Computed values

| Crystal | Case | Functional | Remark | Cl-Zr distance at the transition state (a bond that the reaction forms) [Å] | Ti-F distance at the transition state (a bond that the reaction forms) [Å] | Ti-Cl distance at the transition state (a bond that the reaction breaks) [Å] | F-Zr distance at the transition state (a bond that the reaction breaks, shorter of two) [Å] | F-Zr distance at the transition state (a bond that the reaction breaks, longer of two) [Å] | Lower bound on the transition state's imaginary frequency [cm-1] |
|---|---|---|---|---|---|---|---|---|---|
| fluorinated monoclinic ZrO2(-111) surface at a F coverage of 18.0 nm⁻² | ligand transfer F* + TiCl4 → Cl* + TiFCl3, which hands Cl to a top Zr atom (originally bonded to 5 F and 3 O; already with 2 Cl in place of as many F), 1.33 nm² supercell | r2SCAN+rVV10 | other bonds change too; the saddle covers only part of the step; the starting surface has a lower form; the surface is metastable, as it has a lower form | 4.35 | 2.41 | 2.54 | 2.20 | 2.27 | 71 |